Simulation summary

formula  space group  case  method  remark  electron affinity χ [eV]  experiment
(01-120)-oriented ordered Hg0.2Cd0.8Te surface  R3m  HgCd4Te5 termination above HgCd4Te5, from the bulk band edges  DFT-HSE06  -  4.53  -
Ca3MnN3  Cmcm  (111) surface, ending in Ca over Ca and N, from the bulk band edges  DFT-r2SCAN  -  2.40  -
(10-10)-oriented PrCrTeO6 surface  P-31c  Cr (out of CrTe) termination above a half layer of O, a half layer of O, Te (out of CrTe) and Pr2O4, from the bulk band edges  DFT-HSE06  4f levels left out  2.28  -
(10-11)-oriented BaMgNiF6 surface  P-31c  F termination above Ni and F, from the bulk band edges  r²SCAN+U  -  2.02  -
(100)-oriented SrSn(PO4)2 surface  C2/c  a half layer of Sr termination above O, from the bulk band edges  DFT-r2SCAN  -  0.24  -
(100)-oriented C9H7AgBF4N7 surface  P2_1/m  2 H termination above 2 H, 2 C (out of C4N2), 2 C, 2 C, 3 N, 2 H, C2N2 (out of C4N2), F and F, from the bulk band edges  r²SCAN+rVV10  -  2.68  -
BaZnGeSe4  Ama2  (010) surface, ending in half a plane of Ba over Se, from the bulk band edges  DFT-HSE06  -  2.08  -
(100)-oriented C6H8ClCuN2 surface  C2/c  H2Cl termination above 2 C, from the bulk band edges  r²SCAN+rVV10  -  3.99  -
(100)-oriented triclinic samarium borate surface  -  O termination above O and Sm, from the bulk band edges  DFT-HSE06  4f levels left out  0.09  -
(100)-oriented Sr5In2P6 surface  Pbam  Sr termination above P and P, from the bulk band edges  r²SCAN+rVV10  -  3.13  -
(010)-oriented Mg2MnTe3 surface  Cc  MgMnTe2 termination above Mg2Te2, from the bulk band edges  r²SCAN+rVV10  -  3.42  -
(01-15)-oriented AuCrS2 surface  R-3m  a half layer of Au termination above S, from the bulk band edges  DFT-r2SCAN  -  4.54  -
(10-10)-oriented zinc sulfide surface  P6_3mc  Zn5S5 termination above Zn6S6, from the bulk band edges  DFT-HSE06  -  3.62  ZnS (zincblende, F-43m): electron affinity 3.9 eV
(01-15)-oriented CaAg2(CO3)2 surface  R-3  O termination above O and O, from the bulk band edges  DFT-r2SCAN  -  3.61  -
rutile SnO2  P42/mnm  (110) surface, ending in O over Sn2O2, from the bulk band edges  DFT-HSE06  -  6.36  SnO2 (P42/mnm): electron affinity 4.3 eV
SrCa2SnTe4  P2/m  (111) surface, ending in SrCa2SnTe4 over SrCa2SnTe4, from the bulk band edges  DFT-HSE06  -  2.42  -